First-principles data

r2SCAN+rVV10 with HSE06 band edges predicts that Fd-3m Ge(100) on Fm-3m CaS(100), fit 2 has a valence offset (film less substrate) of 2.31 eV and a conduction offset (film less substrate) of -0.416 eV.
r2SCAN+rVV10 gives Pnna BiNbO4(010) on I41/amd TiO2(101) a work of separation of 0.319 J/m², a shortest distance across of 2.63 Å and an interface dipole of -0.105 eV.
r2SCAN+rVV10 gives a film of titanium nitride (100) [Fm-3m] on barium orthoplumbate (001) [I4/mmm] (remark: this method failed a lab check: work of separation) a work of separation of 1.98 J/m².
r2SCAN+rVV10 gives Fm-3m Pd(110) on Pnma LaYO3(100) a shortest distance across of 2.05 Å and an interface dipole of 0.996 eV.
r2SCAN+rVV10 gives Fm-3m Pd(111) on P-31m SrSb2O6(10-11) a shortest distance across of 2.06 Å and an interface dipole of -0.0683 eV.
r2SCAN+rVV10 with HSE06 band edges predicts that zinc monoantimonide (100) [Pbca] grown on zinc indium selenide (001) [I-4] has a valence offset (film less substrate) of 1.14 eV and a conduction offset (film less substrate) of -0.0101 eV.
r2SCAN+rVV10 with HSE06 band edges predicts that sodium azide (01-12) [R-3m] grown on Ba2ZnSb2(110) [Ibam] has a valence offset (film less substrate) of -3.82 eV and a conduction offset (film less substrate) of 0.800 eV.
r2SCAN+rVV10 with HSE06 band edges predicts that F-43m ZnTe(110) on I-42m Cu2CdSiTe4(103), fit 3 has a valence offset (film less substrate) of -0.451 eV and a conduction offset (film less substrate) of 0.443 eV.